Simulation summary

According to WC, alpha-Ge (remark: doubtful: it includes the strain energy of another functional's geometry) has an energy relative to the lonsdaleite phase of -17.13 meV atom⁻¹.
At the PBEsol level, cubic TiC (Fm3̄m) (on the lattice of ZrC) shows a DOS within ~0.2 eV of E_F of 0.183 states/eV per atom and a ⟨v_F⟩ of 5.209 10⁵ m/s.
According to r2SCAN, 2H-SiC (P6₃mc) (+1.6% biaxial strain in the (0001) plane) has a calculated minimum direct energy gap of 4.264 eV. As measured, unstrained SiC (3C, F-43m) has a smallest direct gap of 6.0 eV (298 K).
At the PET-OMAD-S (machine-learned potential) level, wurtzite GaSb shows an elastic stiffness constant C44 of 22.66 GPa, a polycrystalline Poisson's ratio ν (Hill average) of 0.266, an empirically estimated Vickers hardness of 3.985 GPa, a speed of sound (longitudinal, polycrystalline) of 3.854 km s⁻¹, a transverse wave speed c_T in a polycrystalline solid of 2.175 km s⁻¹ and a θ_D from the mean sound velocity of 235.8 K. Measurements on GaSb (F-43m) find a microindentation hardness of 4.48 GPa, a longitudinal speed of sound of 4.26 km/s (298 K), a transverse speed of sound of 2.52 km/s and a Debye temperature of 266 K (referred to 0 K). Measurements on GaSb (sphalerite, F-43m) find a Poisson's ratio of 0.3.